Computed values

Compound; System; Method; Remark; Result
wet-etch step in which HF in water breaks the Al-As bond of the AlAs cluster model AlCl2(H2O)-AsH2; microsolvated by 3 additional H2O, c(etchant) = 1 mol/L, direct path without an adduct; ωB97M-V/SMD//B3LYP-D4; "this method missed its lab check; includes the metal's uptake of water; the metal may hold too few waters"; "relative Gibbs energy of the pre-reactive complex (25 °C, separated reactants as zero) 0.3 kJ/mol; free energy ΔG at 25 °C of the first activated complex, for transfer of H, taking the separated reactants as zero 17.8 kJ/mol; Gibbs free energy of the intermediate (bond intact, no new ligand other than water on the metal) relative to the separated reactants at 25 °C -62.8 kJ/mol; Gibbs energy of the second transition state relative to the separated reactants (Al-F forms, Al-As breaks and 2 H transfers, 25 °C) 4.4 kJ/mol; relative Gibbs energy of the post-reaction complex (25 °C, separated reactants as zero) -111.7 kJ/mol"
aqueous cleavage of the Hf-O bond in Hf(OH)3-OY(OH)2(H2O) (cluster model of doped or mixed HfO2) by H2O2 with its O-O bond intact; 3 additional explicit water molecules, 1 M etchant, pathway in which the metal first binds the incoming group; PBE0-D3(BJ)/SMD//B3LYP-D4; "this method missed its lab check; includes the metal's uptake of water; the metal may hold too few waters; forms with a further bridge, which can be much lower, were left out"; "relative Gibbs energy of the pre-reactive complex (25 °C, separated reactants as zero) -88.7 kJ/mol; G(TS1) − G(separated reactants) for Hf–O bond formation with H transfer at 25 °C -71.5 kJ/mol; Gibbs free energy of the first intermediate (bond intact, new non-water ligand on the metal) relative to the separated reactants at 25 °C -102.3 kJ/mol; ΔG(TS2, 2 H transfers) vs. separated reactants at 25 °C -97.9 kJ/mol; ΔG of the second intermediate vs. separated reactants (bond intact, new ligand other than H2O on the metal, 25 °C) -116.4 kJ/mol; ΔG(separated reactants → Hf-O cleavage TS3) at 25 °C -55.8 kJ/mol"
breaking of the Si–C bond in SiF3-CH2CH2SiH3 (model cluster for SiC or SiCO) by aqueous HF; with 3 extra explicit water molecules and 1 M etchant, via an associative route; DLPNO-CCSD(T)/CBS//B3LYP-D4 plus ωB97M-V/SMD solvation; this method missed its lab check; "relative Gibbs energy of the pre-reactive complex (25 °C, separated reactants as zero) 33.8 kJ/mol; Gibbs activation energy ΔG‡ of TS1 measured from the separate reactants (2 H transfers with formation of the Si-F bond, 25 °C) 56.4 kJ/mol; G_rel of the intermediate (adduct, 25 °C, separated reactants as reference) 34.5 kJ/mol; Gibbs energy of the second transition state relative to the separated reactants (Si-O forms, Si-C breaks and 2 H transfers, 25 °C) 146.2 kJ/mol; relative Gibbs energy of the post-reaction complex (25 °C, separated reactants as zero) -78.9 kJ/mol"
Si-O bond-breaking step in wet etching of low-k SiCOH (modeled by the Si(CH3)(OH)2-OSiH3 cluster) by aqueous OH⁻; microsolvated with 1 extra H2O, 1 mol·L⁻¹ etchant, associative (via adduct); DLPNO-CCSD(T)/CBS//B3LYP-D4 plus ωB97M-V/SMD solvation; "this method missed its lab check; with so few waters the separated reactants lie too high, so the etchant seems too reactive"; "relative Gibbs energy of the pre-reactive complex (25 °C, separated reactants as zero) -24.8 kJ/mol; G(TS1) − G(separated reactants) for Si–O bond formation with H transfer at 25 °C 31.2 kJ/mol; G_rel of the intermediate (adduct, 25 °C, separated reactants as reference) 0.8 kJ/mol; ΔG of TS2 vs. separated reactants (Si–O cleavage, 25 °C) 6.8 kJ/mol; relative Gibbs energy of the post-reaction complex (25 °C, separated reactants as zero) -26.0 kJ/mol"
acid hydrolysis of the Hf–N bond by aqueous H3O⁺ in the Hf(OH)3-NH2 cluster model of an oxidized hafnium nitride surface; hydrolysis reaction, 3 additional explicit waters, etchant concentration 1 mol/L; LC-ωPBE-D3(BJ)/SMD//B3LYP-D4; "this method missed its lab check; includes the metal's uptake of water; the metal may hold too few waters"; "relative Gibbs energy of the pre-reactive complex (25 °C, separated reactants as zero) -134.9 kJ/mol; Gibbs free energy of activation for Hf–N bond cleavage at 25 °C relative to the separated reactants -85.6 kJ/mol; relative Gibbs energy of the post-reaction complex (25 °C, separated reactants as zero) -147.2 kJ/mol"
hydrolysis of the Si–N bond in the silicon nitride cluster model SiF3-NHSiH3 by water in aqueous solution; associative mechanism, in pure water, 4 extra water molecules treated explicitly; PBE0-D3(BJ)/SMD//B3LYP-D4; this method missed its lab check; "relative Gibbs energy of the pre-reactive complex (25 °C, separated reactants as zero) 25.2 kJ/mol; Gibbs energy change from the separated reactants to the first intermediate (adduct) at 25 °C 9.3 kJ/mol; Gibbs free energy of the second intermediate (adduct) relative to the separated reactants at 25 °C 5.9 kJ/mol; Gibbs free energy change at 25 °C from the isolated reactants to the third transition state (transfer of hydrogen) 5.6 kJ/mol; G(INT3, adduct) − G(separated reactants) at 25 °C -8.5 kJ/mol; relative Gibbs energy of the post-reaction complex (25 °C, separated reactants as zero) -39.9 kJ/mol"
Si–Si acid hydrolysis of SiH(SiH3)F-SiH3 (silicon cluster model, aqueous, with H3O⁺); with 3 extra explicit water molecules and 1 M etchant, via an associative route; DLPNO-CCSD(T)/CBS//B3LYP-D4 plus ωB97M-V/SMD solvation; "this method missed its lab check; probably too high, as the hydronium must stay beside the bond"; "relative Gibbs energy of the pre-reactive complex (25 °C, separated reactants as zero) 39.8 kJ/mol; G_rel of the intermediate (adduct, 25 °C, separated reactants as reference) 67.6 kJ/mol; ΔG‡ of TS2 for Si–Si scission with 2 H transfers at 25 °C, measured from the separated reactants 174.8 kJ/mol; relative Gibbs energy of the post-reaction complex (25 °C, separated reactants as zero) -48.5 kJ/mol"
hydrolytic cleavage of the germanium–silicon bond of the SiGe model compound Ge(SiH3)3-SiH3 facilitated by aqueous NH3; microsolvated by 3 additional H2O, c(etchant) = 1 mol/L, direct path without an adduct; LC-ωPBE-D3(BJ)/SMD//B3LYP-D4; this method missed its lab check; "relative Gibbs energy of the pre-reactive complex (25 °C, separated reactants as zero) 30.8 kJ/mol; Gibbs free energy of the first transition state (Ge-O bond formation and Ge-Si bond cleavage) relative to the separated reactants at 25 °C 198.5 kJ/mol; ΔG of the intermediate vs. separated reactants (bond broken, new group bound to the center, 25 °C) 169.3 kJ/mol; Gibbs free energy of the second transition state (H transfer) relative to the separated reactants at 25 °C 174.9 kJ/mol; relative Gibbs energy of the post-reaction complex (25 °C, separated reactants as zero) 53.2 kJ/mol"
Si-H bond of Si(SiH3)2F-H, a model cluster for silicon, oxidized by aqueous H2O2 in the presence of F⁻; stepwise oxidation by 1 molar preassociated etchant with 3 added explicit waters; PBE0-D3(BJ)/SMD//B3LYP-D4; this method missed its lab check; "relative Gibbs energy of the pre-reactive complex (25 °C, separated reactants as zero) 18.8 kJ/mol; G_rel of the intermediate (adduct, 25 °C, separated reactants as reference) 19.8 kJ/mol; G(TS2) − G(separated reactants) for H–O bond making, Si–H and O–O bond breaking and H transfer at 25 °C 62.5 kJ/mol; relative Gibbs energy of the post-reaction complex (25 °C, separated reactants as zero) -430.3 kJ/mol"
the aqueous cleavage of the Si-O bond of SiH3-OH by water; 3 further explicit waters, in pure water, associative path; ωB97M-V/SMD//B3LYP-D4; this method missed its lab check; "relative Gibbs energy of the pre-reactive complex (25 °C, separated reactants as zero) 12.1 kJ/mol; G_rel of the intermediate (adduct, 25 °C, separated reactants as reference) 94.6 kJ/mol; relative Gibbs energy of the post-reaction complex (25 °C, separated reactants as zero) 12.0 kJ/mol"
HF2⁻ cleavage of Si-C in SiF3-CH2OH(aq), a cluster model of a low-κ film as made or after plasma; with 3 extra explicit water molecules and 1 M etchant, via an associative route; r2SCAN-D4/SMD//B3LYP-D4; this method missed its lab check; "relative Gibbs energy of the pre-reactive complex (25 °C, separated reactants as zero) 19.6 kJ/mol; Gibbs energy change from the separated reactants to the first intermediate (adduct) at 25 °C -28.7 kJ/mol; Gibbs free energy of TS2 (Si–F bond formation with H transfer) relative to the separated reactants at 25 °C -5.9 kJ/mol; Gibbs free energy of the second intermediate (adduct) relative to the separated reactants at 25 °C -17.3 kJ/mol; ΔG_TS3 (relative to separated reactants, Si-C breaking, H transfer, T = 25 °C) 66.0 kJ/mol; relative Gibbs energy of the post-reaction complex (25 °C, separated reactants as zero) -135.7 kJ/mol"
aqueous-phase reaction of HF with SiF3-Si(OH)3 (Si cluster model) that breaks the Si-Si bond; with 3 extra explicit water molecules and 1 M etchant, via an associative route; PBE0-D3(BJ)/SMD//B3LYP-D4; this method missed its lab check; "relative Gibbs energy of the pre-reactive complex (25 °C, separated reactants as zero) 16.2 kJ/mol; Gibbs energy of the first transition state relative to the separated reactants (Si-F forms, Si-O forms and H transfer, 25 °C) 54.6 kJ/mol; Gibbs energy change from the separated reactants to the first intermediate (adduct) at 25 °C 26.3 kJ/mol; G(TS2) − G(separated reactants) for Si–Si cleavage with H transfer at 25 °C 99.7 kJ/mol; Gibbs energy of the 2nd intermediate with respect to the infinitely separated reactants at 25 °C (bond ruptured, new group attached to the centre) 78.5 kJ/mol; relative Gibbs energy of the post-reaction complex (25 °C, separated reactants as zero) -106.6 kJ/mol"
aqueous cleavage of the In-O bond of In(OH)2(H2O)-OZn(OH)(H2O)2 (a cluster model of an oxide of In, Ga, Zn or Sn, such as IGZO or ITO) by H2O2 (keeping its O-O bond); 3 additional explicit water molecules, 1 M etchant, pathway in which the metal first binds the incoming group; ωB97M-V/C-PCM//B3LYP-D4; "this method missed its lab check; includes the metal's uptake of water; the metal may hold too few waters; forms with a further bridge, which can be much lower, were left out"; "relative Gibbs energy of the pre-reactive complex (25 °C, separated reactants as zero) -22.7 kJ/mol; G_rel of the 1st TS (forming In–O bond, 25 °C, zero at separated reactants) -17.2 kJ/mol; Gibbs free energy of the first intermediate (bond intact, new non-water ligand on the metal) relative to the separated reactants at 25 °C -26.3 kJ/mol; ΔG of the second intermediate vs. separated reactants (bond intact, new ligand other than H2O on the metal, 25 °C) -25.4 kJ/mol; ΔG(separated reactants → In-O cleavage TS3) at 25 °C 1.4 kJ/mol; relative Gibbs energy of the post-reaction complex (25 °C, separated reactants as zero) -14.5 kJ/mol"
cleavage of the Si-Si linkage in the Si cluster model SiH3-SiH3 by aqueous F⁻; with 4 extra explicit water molecules and 1 M etchant, via an associative route; LC-ωPBE-D3(BJ)/SMD//B3LYP-D4; this method missed its lab check; "relative Gibbs energy of the pre-reactive complex (25 °C, separated reactants as zero) 27.2 kJ/mol; G_rel of the 1st TS (forming Si–F bond, 25 °C, zero at separated reactants) 66.7 kJ/mol; Gibbs energy change from the separated reactants to the first intermediate (adduct) at 25 °C 57.6 kJ/mol; Gibbs energy of the 2nd intermediate with respect to the infinitely separated reactants at 25 °C (bond ruptured, new group attached to the centre) 98.7 kJ/mol; G_rel of intermediate 3 (bond cleaved, new substituent on the central atom, 25 °C, zero at isolated reactants) 96.7 kJ/mol; G(TS4) − G(separated reactants) for H transfer at 25 °C 95.1 kJ/mol"
wet-etch step in which H3PO4 in water breaks the Sn-O bond of the SnO2 cluster model Sn(OH)3-OSn(OH)3; 6 additional explicit water molecules, 1 M etchant, pathway in which the metal first binds the incoming group; LC-ωPBE-D3(BJ)/SMD//B3LYP-D4; "this method missed its lab check; includes the metal's uptake of water; the metal may hold too few waters; forms with a further bridge, which can be much lower, were left out"; "relative Gibbs energy of the pre-reactive complex (25 °C, separated reactants as zero) -124.7 kJ/mol; G_rel of the 1st TS (forming Sn–O bond, 25 °C, zero at separated reactants) -74.1 kJ/mol; ΔG(separated reactants → intermediate) at 25 °C, with the bond still intact and a new ligand other than water on the metal -130.0 kJ/mol; ΔG(TS2) relative to separated reactants at 25 °C, Sn–O forms and Sn–O breaks -59.8 kJ/mol; relative Gibbs energy of the post-reaction complex (25 °C, separated reactants as zero) -107.1 kJ/mol"
OH⁻-induced splitting of SiH2(GeH3)-GeH3 (SiGe model cluster) at its Si–Ge bond under aqueous conditions; with 2 extra explicit water molecules and 1 M etchant, via an associative route; ωB97M-V/C-PCM//B3LYP-D4; this method missed its lab check; "relative Gibbs energy of the pre-reactive complex (25 °C, separated reactants as zero) 34.9 kJ/mol; G_rel of the 1st TS (forming Si–O bond, 25 °C, zero at separated reactants) 30.2 kJ/mol; Gibbs energy change from the separated reactants to the first intermediate (adduct) at 25 °C -5.4 kJ/mol; ΔG of TS2 vs. separated reactants (Si–Ge cleavage, 25 °C) 18.0 kJ/mol; Gibbs energy of the 2nd intermediate with respect to the infinitely separated reactants at 25 °C (bond ruptured, new group attached to the centre) -17.0 kJ/mol; Gibbs free energy change at 25 °C from the isolated reactants to the third transition state (transfer of hydrogen) -4.8 kJ/mol"